DFT results

compound	space group	case	measured	method	remark	result
MgNiC2O6	R-3	-	-	BLYP	-	largest single-site spin moment (m_max) 1.598 μB
WRhCoCu	F-43m	on the lattice of NbRhCoCu	-	PBEsol	-	largest single-site spin moment (m_max) 0.666 μB
FeGaI6	Cm	at 1 GPa	-	r²SCAN+D3(BJ)	-	largest single-site spin moment (m_max) 3.663 μB
europium(III) oxybromide	P4/nmm	-	-	HSE06+D3(BJ)	-	largest single-site spin moment (m_max) 5.913 μB
SrNiPt3S5O3	Cm	-	-	r²SCAN+rVV10	-	largest single-site spin moment (m_max) 1.434 μB
ferrous telluride	P6_3/mmc	-	FeTe (P4/nmm): ordered moment 2 μB (for Fe)	HSEsol	-	largest single-site spin moment (m_max) 3.151 μB
BaVAs2O8	C2/m	+1% biaxial strain in the (001) plane	-	MVS	-	largest single-site spin moment (m_max) 1.015 μB
LaCrCl2F4	I4/mmm	+2% biaxial strain in the (001) plane, other dimensions held	-	HSE06	-	largest single-site spin moment (m_max) 2.603 μB
M-type gadolinium orthotantalate	-	-	-	TASK	-	largest single-site spin moment (m_max) 6.749 μB
Ca2MnS3	C2/m	-	-	HSE06	-	largest single-site spin moment (m_max) 4.448 μB
MnB2GeO6	R-3	spins alternating (0001) planes	-	HSE06	-	largest single-site spin moment (m_max) 4.516 μB; energy referenced to the solution from a ferromagnetic initial guess -0.57 meV per Mn atom
Cs3CrO8	I-42m	-	-	HSE06	-	largest single-site spin moment (m_max) 1.153 μB
PbVO3	P21/m	spins ferromagnetic	-	mBJ	-	largest single-site spin moment (m_max) 0.947 μB
neptunium(III) iodide	P6_3/m	-	-	WC	not the ground state	largest single-site spin moment (m_max) 3.858 μB
Ti4IrCo	P4/mmm	+2.4% shear strain between [100] and [001]	-	vdW-DF	doubtful	largest single-site spin moment (m_max) 0.303 μB
strontium iron niobate	C2/m	+2.4% uniaxial strain along [010], other dimensions held	-	HSE06	not the ground state	largest single-site spin moment (m_max) 4.189 μB; E_strained − E_unstrained 6.270 meV/atom; uniaxial normal stress (compression negative) 6.657 GPa
RuInF6	R-3m	-	-	PBEsol+SOC	not the ground state	largest single-site spin moment (m_max) 1.988 μB; highest atom-resolved orbital moment mL in absolute value 0.035 μB
pyrochlore Lu2Ru2O7	-	-	-	HSE06	-	largest single-site spin moment (m_max) 1.681 μB
RbCoO6Cl	P312	-	-	TM	-	largest single-site spin moment (m_max) 0.572 μB
Pu2SOCl2	P-4m2	-	-	HSE06	-	largest single-site spin moment (m_max) 4.731 μB
cupric molybdate	P2/c	-	-	HSE06	-	largest single-site spin moment (m_max) 0.782 μB
Ca2VO4	Pbam	spins alternating (010) planes	-	BLYP	-	largest single-site spin moment (m_max) 0.987 μB
C16H28CuN2O2	C2/c	-2.25% biaxial strain in the (100) plane, other dimensions held	-	r²SCAN+D3(BJ)	-	largest single-site spin moment (m_max) 0.614 μB; E_strained − E_unstrained 0.501 meV/atom; mean biaxial stress (tension positive) -0.504 GPa
BaCaMnO4	I4mm	+1.5% uniaxial strain along [001], other dimensions held	-	r2SCAN	-	largest single-site spin moment (m_max) 2.567 μB